Computed values

At the HSEsol level, a free-standing 2D crystal of YBiO2I2 in P4mm, No. 99 (3 layers) (remark: doubtful) shows an IP of 6.81 eV.

According to DFT-PBEsol, a Co2Al(100) slab in Cmmm, No. 65 (6.0 Å film) has a net magnetic moment μ of 0.69 μ_B/atom.

According to DFT-PBEsol, a neutral vacancy on the calcium sublattice (V_Ca) in CaPt3P in Pm, No. 6 (30-atom cell) has a D(E) averaged from about 0.4 eV below to about 0.4 eV above EF of 0.400 states/eV per atom.

According to r2SCAN+D3(BJ), Se substituting for S in 1T-NbS2 in P-3m1 (5.56% Se) has a D(E) averaged from about 0.4 eV below to about 0.4 eV above EF of 0.474 states/eV per atom.

At the hybrid DFT (HSE06) level, a La5YAg4(110) slab in P4/mmm, No. 123 (7.9 Å film) shows a D(E) averaged from about 0.2 eV below to about 0.2 eV above EF of 0.882 states/eV per atom.

At the PET-OMAD-S (machine-learned potential) level, an Ag2CdGeSe3Te(010) slab in Cm, No. 8 (12.6 Å film) shows a surface energy of 0.36 J/m2.

According to DFT-PBEsol, V2Cr2Al5 in Immm has a crystal density of 4.567 g cm⁻³, an avg. NN distance rNN of 2.582 Å, an a of 3.691 Å, a b-axis lattice constant of 8.114 Å, a unit cell dimension c of 8.275 Å and a mean interatomic distance between vanadium and its 12 nearest neighbouring atoms of 2.685 Å.

According to DFT (LDA), a MgNb2Ir3(110) slab in P4/mmm, No. 123 (8.3 Å film) has a calculated energy gap of 0.00 eV.